First-principles data

Zn6S5O [Pm] by DFT-PBEsol → calculated smallest valence-to-conduction band gap at the same k-point 0.914 eV
SnPbSi2O8 [P2/m] by DFT (LDA) → calculated smallest valence-to-conduction band gap at the same k-point 0.671 eV
Be3Hg2ZnS6 [P3m1], under biaxial strain of -3.6% in the (0001) plane, other dimensions fixed by DFT-HSE06 → calculated smallest valence-to-conduction band gap at the same k-point 0.809 eV
KCd2InSe4 [I-42m], ε_biax = +2% in the (001) plane by DFT-HSE06 (remark: doubtful: it relaxed to a cell whose proportions differ from the given one's by over 8%) → calculated smallest valence-to-conduction band gap at the same k-point 1.542 eV, ΔE vs. the undeformed cell 1.586 meV atom⁻¹, mean in-plane stress (negative in compression) 0.393 GPa
TiPt2S3Se3 [Cm], -0.75% biaxial strain in the (001) plane by HSE06+D3(BJ) → calculated smallest valence-to-conduction band gap at the same k-point 1.280 eV
Rb2MgZnSTe2 [Cm] by DFT (LDA) → calculated smallest valence-to-conduction band gap at the same k-point 1.839 eV
AgCuGa2O4 [P-6m2], ε_biax = -2.4% in the (0001) plane by DFT-r2SCAN → calculated smallest valence-to-conduction band gap at the same k-point 1.516 eV
Ba2SeH2 [I4/mmm], lattice fixed to that of Sr2SeH2 by DFT-PBEsol → calculated smallest valence-to-conduction band gap at the same k-point 1.665 eV
magnesite (magnesium carbonate) [R-3c], pressure: 5 GPa by DFT-HSE06 → calculated smallest valence-to-conduction band gap at the same k-point 7.576 eV
HfSnS4 [I-4] by GW (G₀W₀@HSE06) → calculated smallest valence-to-conduction band gap at the same k-point 3.498 eV
RbIF [I4/mmm] by LAK → calculated smallest valence-to-conduction band gap at the same k-point 2.162 eV
Ca2Cd3Se4Te [Cm], [100] axis strained uniaxially by +2.25% by DFT-HSE06 → calculated smallest valence-to-conduction band gap at the same k-point 1.992 eV, ΔE vs. the undeformed cell 2.752 meV atom⁻¹, applied uniaxial stress (σ > 0 for tension) 1.454 GPa